Calculated properties

[ωB97M-V//ωB97X-D3(BJ)] gas-phase dissociation B(tBu)Cl2⁻ → B(tBu)Cl⁻ + Cl (remark: not checked against measurements): dissociation energy at 0 K = 4.64 eV
[ωB97M-V//ωB97X-D3(BJ)] the gas-phase dissociation Ta(iPr)Cl4⁻ → TaCl4 + iPr⁻ (remark: not checked against measurements): dissociation energy at 0 K = 4.60 eV